Calculated properties

According to HSE06+D3(BJ), a freestanding sheet of rhombohedral Zn2PI (R3m, No. 160) (2-layer slab) (remark: doubtful) has an IP of 4.45 eV.